DFT results

ZrCu in Pm-3m, -0.75% biaxial strain in the (001) plane
functional: EAM (force field)
volume: 16.2 Å³/atom

orthorhombic LuYZrTa in Pmm2, no. 25
functional: r²SCAN
volume: 24.7 Å³/atom

orthorhombic TiMo$_{3}$S$_{8}$ in Imm2, no. 44
functional: GFN1-xTB (tight binding)
remark: doubtful: it relaxed to a cell whose proportions differ from the given one's by over 8%
volume: 17.8 Å³/atom

monoclinic ordered Sn$_{0.5}$Ge$_{0.25}$Si$_{0.25}$O$_{2}$ in C2/m, no. 12
functional: vdW-DF-C09
volume: 10.7 Å³/atom